Calculated properties

GGA-PBEsol run on Si3Se4 (space group C2/m, monoclinic), at the lattice parameters of Ge3Se4 finished: density of states N(E) averaged over approximately EF ± 0.2 eV = 0.338 states/eV per atom
r²SCAN run on V3CrP4 (space group Pm, monoclinic), (001) in-plane biaxial strain of -1% (remark: doubtful: the average over energy may be far from the value at the Fermi level itself, and can even change the other way) finished: density of states N(E) averaged over approximately EF ± 0.2 eV = 0.511 states/eV per atom
r²SCAN+rVV10 run on W (space group Fd-3m, cubic) finished: density of states N(E) averaged over approximately EF ± 0.2 eV = 1.377 states/eV per atom
GGA-PBEsol run on GaCuOTe (space group P4/nmm, tetragonal) finished: density of states N(E) averaged over approximately EF ± 0.2 eV = 0.406 states/eV per atom
LDA run on CoRhIrV (space group Pmmm, orthorhombic), pressure: 8 GPa finished: density of states N(E) averaged over approximately EF ± 0.2 eV = 0.588 states/eV per atom, average Fermi velocity = 4.338 10⁵ m/s
LDA run on Al2CuTi (space group P4/mmm, tetragonal), at the lattice parameters of TiPtAl2 finished: density of states N(E) averaged over approximately EF ± 0.2 eV = 0.562 states/eV per atom, average Fermi velocity = 4.000 10⁵ m/s
GGA-PBEsol run on TiCo2PdSi5 (space group P3m1) finished: density of states N(E) averaged over approximately EF ± 0.2 eV = 0.448 states/eV per atom
GGA-PBEsol run on Rb (space group I41/amd) finished: density of states N(E) averaged over approximately EF ± 0.2 eV = 0.882 states/eV per atom, average Fermi velocity = 6.491 10⁵ m/s, ΔE vs. BCC = 60.36 meV/atom
LDA (VWN) run on WTaN2 (space group P-6m2, hexagonal), under biaxial strain of -3.6% in the (0001) plane, other dimensions fixed finished: density of states N(E) averaged over approximately EF ± 0.2 eV = 0.354 states/eV per atom, average Fermi velocity = 6.407 10⁵ m/s
r²SCAN run on Ta2Co (space group I4/mcm), +2% biaxial strain in the (110) plane (remark: doubtful: the average over energy may be far from the value at the Fermi level itself, and can even change the other way) finished: density of states N(E) averaged over approximately EF ± 0.2 eV = 0.861 states/eV per atom
OFR2 run on InPd2Hf (space group P4/mmm, tetragonal) finished: density of states N(E) averaged over approximately EF ± 0.2 eV = 0.570 states/eV per atom
MS2 run on AlPt4Nb2Ti (space group R-3m, rhombohedral) finished: density of states N(E) averaged over approximately EF ± 0.2 eV = 0.747 states/eV per atom